Within MS2, spinel tritin tetranitride is found to have a single-crystal elastic constant C33 of 270 GPa, a single-crystal elastic constant C44 of 131 GPa and a single-crystal elastic constant C66 of 131 GPa.
Within r2SCAN+SOC, Heusler Fe2TiSb is found to have an orbital moment per Fe atom (M ∥ c) of 0.037 μB and a Fe orbital moment for magnetization along the a axis of 0.041 μB.
Within DFT (r2SCAN), Co3Ni12Al in P4/mmm is found to have an average QTAIM charge of Co of 0.24 e, an average QTAIM charge of Ni of -0.23 e and an average QTAIM charge of Al of 2.05 e.
Sr2MgPt2Al in Ibam was studied in DFT (r2SCAN), where its lowest plasmon energy equals 10.67 eV.
CrPd3 in No. 139 was studied in r2SCAN+SOC, where its μ_orb of Cr (spins ∥ [110]) equals 0.026 μB and its μ_orb of Cr (spins ∥ [1 −1 0]) equals 0.020 μB.
Within DFT (r2SCAN), LaPdPtIn in No. 160 is found to have a Pt-site Vzz of 22.8 ×10²¹ V/m² and an EFG asymmetry (Pt) of 0.00.
Ir-193 Mossbauer data on La2IrCu2 in No. 12 was studied in DFT (r2SCAN), where its Ir Mössbauer ΔEQ equals -5.26 mm/s, its Ir-site Vzz equals -31.2 ×10²¹ V/m² and its EFG asymmetry (Ir) equals 0.77.
RhPd2Pt in No. 123 was studied in DFT (r2SCAN), where its Pd-site Vzz equals 0.48 ×10²¹ V/m², its EFG asymmetry (Pd) equals 0.39, its magnitude of the Pd quadrupole coupling constant equals 7.59 MHz and its highest Pd NQR frequency equals 2.21 MHz.
Within DFT (r2SCAN), MgS (magnesium monosulfide) in No. 186 is found to have a u_rms of Mg along c at 298 K of 0.113 Å, an rms vibrational amplitude of magnesium in a direction perpendicular to c at 298 K of 0.110 Å, a u_rms of S along c at 298 K of 0.106 Å and an rms vibrational amplitude of sulfur in a direction perpendicular to c at 298 K of 0.105 Å.
Sr3Ag2Sc2O5S2 in I4/mmm was studied in r2SCAN+SOC, where its undoped a-axis Seebeck coefficient at 900 K equals -395 μV/K and its intrinsic Scc(900 K) equals -1057 μV/K.
Within BEEF-vdW, Li (elemental lithium) in No. 229 is found to have a sound velocity, longitudinal of 6.25 km s⁻¹, a transverse sound velocity of 2.92 km s⁻¹ and a Debye temperature of 328 K. In the lab, Li (Im-3m) shows a longitudinal speed of sound of 6030 m/s (bcc, 293 K), a transverse speed of sound of 2820 m/s, or 2.82 km/s (β (bcc, A2)) and a Debye temperature of 344 K (low-temperature value).
Within r2SCAN+rVV10, CdIn4P4S in R3m is found to have a √⟨u²⟩ per Cartesian component for Cd at 0 K of 0.046 Å, a √⟨u²⟩ per Cartesian component for In at 0 K of 0.041 Å, a √⟨u²⟩ per Cartesian component for P at 0 K of 0.050 Å and a √⟨u²⟩ per Cartesian component for S at 0 K of 0.053 Å.
Within DFT (r2SCAN), Au-197 Mossbauer data on Ba2Sr3Au2 in No. 12 is found to have an Au Mössbauer ΔEQ of 1.06 mm/s, an Au-site Vzz of 9.42 ×10²¹ V/m² and an EFG asymmetry (Au) of 0.62.
ZrOSe in P213 was studied in DFT (r2SCAN), where its polaron-renormalized electron effective mass equals 1.3 m₀.
Within r2SCAN+rVV10, LaCeCu2Bi2Sb2 in No. 99 is found to have an average QTAIM charge of La of 1.49 e, an average QTAIM charge of Ce of 1.46 e, an average QTAIM charge of Cu of -0.15 e, an average QTAIM charge of Bi of -0.51 e and an average QTAIM charge of Sb of -0.82 e.
Within r2SCAN+U+rVV10 shifted to the HSE06 gap, CsCuNiCl6 in No. 5 is found to have an α_dir(589 nm) of 10 per μm.
Ir-193 Mossbauer data on K3Sr2IrO6 in No. 12 was studied in DFT (r2SCAN), where its Ir Mössbauer ΔEQ equals 3.23 mm/s, its Ir-site Vzz equals 21.0 ×10²¹ V/m² and its EFG asymmetry (Ir) equals 0.07.
Ba2Ni2Zn in No. 12 was studied in r2SCAN+rVV10, where its net magnetization equals 0.00 μ_B/atom.
Au in an interstitial position in m-hafnium(IV) oxide was studied in r2SCAN with HSE06 band edges (remark: further charges may be stable), where its (3+/+) thermodynamic transition level above the valence band edge equals 2.13 eV and its (3+/+) thermodynamic transition level below the conduction band edge equals 3.56 eV.
Interstitial S in chalcostibite copper antimony disulphide was studied in DD-RSH-CAM, where its (+/0) thermodynamic transition level above the valence band edge equals 0.56 eV, its (+/0) thermodynamic transition level below the conduction band edge equals 1.22 eV, its (0/2-) thermodynamic transition level above the valence band edge equals 1.24 eV and its (0/2-) thermodynamic transition level below the conduction band edge equals 0.54 eV.
CoW2Cl10 in No. 9 was studied in hybrid DFT (HSE06), where its theoretical energy band gap of an isolated layer equals 0.58 eV.
MnTi2O5 in No. 15 was studied in r2SCAN+SOC, where its anisotropy constant K equals 0.046 MJ/m³ and its magneto-crystalline anisotropy energy E_MCA equals 0.025 meV per magnetic atom.
Within DFT (r2SCAN), Ir-193 Mossbauer data on LaScTiIr2 in No. 119 is found to have an Ir Mössbauer ΔEQ of -4.65 mm/s, an Ir-site Vzz of -29.9 ×10²¹ V/m² and an EFG asymmetry (Ir) of 0.24.
Within DFT (r2SCAN), Au-197 Mossbauer data on RhAuGa4 in No. 74 is found to have an Au Mössbauer ΔEQ of -1.23 mm/s, an Au-site Vzz of -11.6 ×10²¹ V/m² and an EFG asymmetry (Au) of 0.06.
The 193Ir Mössbauer spectrum of Rh4Ir in I4/m was studied in DFT (r2SCAN), where its Ir Mössbauer ΔEQ equals 0.15 mm/s, its Ir-site Vzz equals 0.99 ×10²¹ V/m² and its EFG asymmetry (Ir) equals 0.00.
Within r2SCAN+rVV10 with HSE06 band edges, Bi2O2Se(101) (I4/mmm)/PbTiO3(100) (P4mm) (remark: this method missed its lab check) is found to have a CBO (film − the substrate) of -1.21 eV.
Au-197 Mossbauer data on Ba3AuO in No. 12 was studied in r2SCAN+rVV10, where its Au Mössbauer ΔEQ equals 3.03 mm/s, its Au-site Vzz equals 28.5 ×10²¹ V/m² and its EFG asymmetry (Au) equals 0.13.
Within HSE06+SOC, holes in PdTeI2 in No. 2 is found to have a maximum S²σ/τ at 300 K of 9.6 ×10¹⁰ W/(m K² s).
Interstitial B in Li3BN2 (lithium boronitride) in No. 14 (growth conditions giving the lowest defect formation energy) was studied in r2SCAN with HSE06 band edges (remark: further charges may be stable), where its defect formation energy at mid-gap equals 3.44 eV.
Bi2ScIrO8 in Cmmm was studied in DFT (r2SCAN), where its Weiss temperature θW equals -2.0 K.
Cl substituting for O in Ba3Sr4O7 in No. 71 (4j site at (0.5, 0, 0.36), most favorable growth conditions for the defect) was studied in r2SCAN with HSE06 band edges (remark: further charges may be stable), where its E_f(q = +1, EF = E_VBM) equals -2.08 eV and its E_f(q = 0, EF = E_VBM) equals 1.77 eV.
Within r2SCAN+rVV10 with HSE06 band edges, N on the Br site in ThNBr (thorium nitride bromide) in No. 129 (growth conditions giving the lowest defect formation energy) (remark: further charges may be stable) is found to have an E_f(q = +4, EF = E_VBM) of -0.92 eV, an E_f(q = +3, EF = E_VBM) of -0.34 eV and an E_f(q = +2, EF = E_VBM) of 0.34 eV.